DFT results

According to DFT (r2SCAN), a neutral Mo vacancy in WMoCrC3 (P3m1) (24-atom cell, from the pure elements) has a formation energy of 5.76 eV. According to DFT (r2SCAN), a neutral indium vacancy (10-fold site) in Zr2In9 (No. 147) (33-atom simulation cell, In-rich chemical potentials) has a formation energy of 0.24 eV. According to MACE-MPA-0+D3(BJ) (machine-learned potential), a neutral Hg vacancy (site 7 of 7) in Hg7Se2Te5 (Cm) (42-atom cell, from the pure elements) has a formation energy of 0.83 eV. According to rev-vdW-DF2, a neutral germanium vacancy (site 3 of 4) in SnGe7 (No. 115) (32-atom simulation cell, Ge-rich chemical potentials) (remark: doubtful: it includes the strain energy of another functional's geometry) has a formation energy of 1.70 eV. According to hybrid DFT (HSE06), a neutral selenium vacancy in ZrSnS3Se (No. 44) (supercell size: 24 atoms, reference: pure elements) (remark: doubtful: it includes the strain energy of another functional's geometry) has a formation energy of 2.01 eV. At the DFT (r2SCAN) level, a neutral Sc-on-Mn antisite in Sc2MnS4 (Fd-3m) (28-atom cell, from the pure elements) (remark: not the ground state) shows a formation energy of -1.35 eV. At the MACE-MPA-0 (machine-learned potential) level, a neutral zinc vacancy (4-fold site) in Sr2Pd2Zn3 (No. 12) (supercell size: 28 atoms, reference: pure elements) shows a formation energy of 1.35 eV. At the MACE-MPA-0 (machine-learned potential) level, a neutral silicon vacancy (8-fold site) in Sc3Si5 (No. 1) (32-atom simulation cell, Si-rich chemical potentials) shows a formation energy of 0.82 eV.